## adsorbed H₂ on Ru(0001) bearing 1.9 preadsorbed 1,1,1,5,5,5-hexafluoroacetylacetonate (hfac) groups per nm², 1.59 nm² cell, hfac: hexafluoroacetylacetonate
r²SCAN+rVV10//rev-vdW-DF2 results
remark: the same calculation in rev-vdW-DF2 missed its lab check on clean surfaces
energy of adsorption (negative = exothermic): -0.74 eV

## SiMe3(NMe2) adsorbed on hydroxylated tetragonal SrTiO3(001), SrO-ended, with 3.3 OH that bridge two Sr and 3.3 lattice OH per nm², molecularly adsorbed at 0.83 per nm²
rev-vdW-DF2//r²SCAN+rVV10 results
remark: not checked against measurements; the real surface's reconstruction is left out; the surface is metastable, as it has a lower form; a bond of the surface opens
adsorption energy, defined as E(adsorbate/surface) − E(surface) − E(free adsorbate): -0.66 eV

## SiF₄/GaN(0001) with OH and H₂O on the top-layer Ga atoms in a 3:1 ratio, molecularly adsorbed at 0.95 per nm²
r²SCAN+rVV10 results
remark: not checked against measurements; the slab has an unscreened polarization field; the surface is metastable, as it has a lower form; a bond of the surface opens
adsorption energy, defined as E(adsorbate/surface) − E(surface) − E(free adsorbate): -1.06 eV

## Sc(acac)3 adsorbed on Al/Sc-terminated Al3Sc(111) precovered with 10.3 Sc per nm², 2.03 nm² cell, acac: acetylacetonate
RPBE//rev-vdW-DF2 results
remark: the same calculation in rev-vdW-DF2 missed its lab check on clean surfaces; the surface itself rearranges; it may split as it lands
energy of adsorption (negative = exothermic): -6.43 eV